DFT results

- Ge1 Si3 in P3m1, at 1.5 GPa: HSE03 computed minimum direct band gap 1.125 eV
- L12 CuPt3 in Pm-3m, +1.2% shear strain between [110] and [001]: LDA mean density of states in a window of roughly ±0.2 eV centred on EF 0.773 states/eV per atom, strain energy 0.777 meV atom⁻¹
- S2 Se2 Sn1 Zr1, 2D sheet, +3% in-plane biaxial strain: SCAN E_vac − E_CBM 5.86 eV
- Ge3 Ir1 La1 in I4mm, (001) plane strained biaxially by +2%: MACE-MPA-0 (machine-learned potential) cell volume per atom 20.8 Å^3/atom